K3TlCo2F9 (space group P-3m1, trigonal); r2SCAN+U; electron mass (in the ab plane): 0.56 m_e; electron mass (along c): 6.5 m_e
Ti2NbMo5 (space group I4/mmm, tetragonal); DFT-r2SCAN; nearest neighbours (Mo–Mo): 2.74 Å; nearest neighbours (Nb–Mo): 2.74 Å; nearest neighbours (Ti–Mo): 2.74 Å